formula, symmetry, case, method, remark, ν at 50% cumulative κL [THz], phonon mean free path ℓ at which the normalised accumulated κ is 50% [nm]
4H-carborundum, P63mc, "F_C defect, 4H polytype, hexagonal (h) C site, neutral, 1 unpaired electron, F relaxed off the site, 1e20 defects/cm³, 300 K, relaxation-time approximation", HSE06 (partly with r2SCAN force constants) + T-matrix and Boltzmann transport, "the same calculation in r2SCAN missed its lab check; leaves out scattering by the defect's spin or reorientation; may not be converged in the phonon mesh; from a small supercell, whose images affect the defect strongly; rough, as a distortion around the defect is nearly unstable", 2.4, 1800